We ran r2SCAN on the (10-10) facet of wurtzite manganous oxide (on: cation) and found that its H<sub>2</sub>O adsorption energy at a metal or metalloid cation site is -1.00 eV, its NH<sub>3</sub> adsorption energy at a metal or metalloid cation site is -1.00 eV and its E<sub>ads</sub>(H<sub>2</sub>O) − E<sub>ads</sub>(NH<sub>3</sub>) on a metal or metalloid ion is 0.00 eV.
We ran r2SCAN on the (211) facet of PtTi<sub>9</sub>O<sub>20</sub> (space group I-4) (on: cation) and found that its H<sub>2</sub>O adsorption energy at a metal or metalloid cation site is -1.54 eV, its NH<sub>3</sub> adsorption energy at a metal or metalloid cation site is -2.34 eV and its E<sub>ads</sub>(H<sub>2</sub>O) − E<sub>ads</sub>(NH<sub>3</sub>) on a metal or metalloid ion is 0.81 eV.
We ran r2SCAN+U on the (010) face of WAuSbO6 (space group C2/c) (on: cation) and found that its H<sub>2</sub>O adsorption energy at a metal or metalloid cation site is -1.36 eV.
We ran r2SCAN on the (100) facet of zinc chromate(VI) (ZnCrO<sub>4</sub>) (space group I-4) and found that its H<sub>2</sub>O adsorption energy at a metal or metalloid cation site is -1.07 eV, its NH<sub>3</sub> adsorption energy at a metal or metalloid cation site is -1.50 eV and its E<sub>ads</sub>(H<sub>2</sub>O) − E<sub>ads</sub>(NH<sub>3</sub>) on a metal or metalloid ion is 0.43 eV.